| crystal | space group | method | remark | result |
|---|---|---|---|---|
| C36 Zn2Ta | No. 194 | rev-vdW-DF2 | not checked against measurements | formation enthalpy at 298 K including harmonic vibrational contributions -0.086 eV atom⁻¹ |
| Hf2P | No. 58 | optB88-vdW//rev-vdW-DF2 | not checked against measurements | ΔHf(298 K) from Hf(s) and P(s, black), harmonic approximation -0.992 eV atom⁻¹ |
| epsilon-HfH2 | I4/mmm | optB88-vdW//rev-vdW-DF2 | not checked against measurements | enthalpy of formation at 298 K from solid Hf and H2 gas at 1 bar (harmonic approximation) -0.467 eV atom⁻¹ |
| C15 ZrZn2 | Fd-3m | optB88-vdW//rev-vdW-DF2 | not checked against measurements | formation enthalpy at 298 K including harmonic vibrational contributions -0.294 eV atom⁻¹ |
| AlSc2 | No. 194 | optB88-vdW//rev-vdW-DF2 | - | formation enthalpy at 298 K including harmonic vibrational contributions -0.380 eV atom⁻¹ |
| Nb2P5 | No. 62 | optB88-vdW//rev-vdW-DF2 | not checked against measurements | ΔHf(298 K) from Nb(s) and P(s, black), harmonic approximation -0.587 eV atom⁻¹ |
| TiSi2-type Al2Ru | - | r²SCAN+rVV10//rev-vdW-DF2 | - | formation enthalpy at 298 K including harmonic vibrational contributions -0.753 eV atom⁻¹ |
| V6Si5 | No. 72 | RPBE//rev-vdW-DF2 | - | formation enthalpy at 298 K including harmonic vibrational contributions -0.525 eV atom⁻¹ |